Q: What does r²SCAN give for BaCaSn in P-62m?
A: The L* is 75, the CIELAB a* is 1, the CIELAB b* (+ yellow, − blue) is 9 and the colour coordinate C* (CIELAB) is 9.

Task: estimate the r²SCAN result for AlGa2ZnY in I-4m2, No. 119.
Answer: L* 80, CIELAB a* 0.00, CIELAB b* (+ yellow, − blue) -2 and colour coordinate C* (CIELAB) 2

Task: estimate the r²SCAN result for Al3FeSi2 in I4cm, No. 108.
Answer: L* 79, CIELAB a* 4, CIELAB b* (+ yellow, − blue) 0.00 and colour coordinate C* (CIELAB) 4

Task: estimate the r²SCAN result for dichromium boride in Pnma, No. 62.
Answer: L* 78, CIELAB a* 0.00, CIELAB b* (+ yellow, − blue) 0.00 and colour coordinate C* (CIELAB) 1

Task: estimate the r²SCAN result for Ba2PtAu2 in C2/m.
Answer: L* 69, CIELAB a* 0.00, CIELAB b* (+ yellow, − blue) 2 and colour coordinate C* (CIELAB) 2

Q: What does r²SCAN give for GaZn4Ag5 in P4/mmm, No. 123?
A: The L* is 87, the CIELAB a* is 2, the CIELAB b* (+ yellow, − blue) is 3 and the colour coordinate C* (CIELAB) is 4.

Task: estimate the r²SCAN result for PdTi3O in Pm-3m, No. 221.
Answer: L* 80, CIELAB a* -9, CIELAB b* (+ yellow, − blue) 13 and colour coordinate C* (CIELAB) 16

Q: What does r²SCAN give for Pd7AuP2 in I4/mmm?
A: The L* is 75, the CIELAB a* is 5, the CIELAB b* (+ yellow, − blue) is 0.00 and the colour coordinate C* (CIELAB) is 5.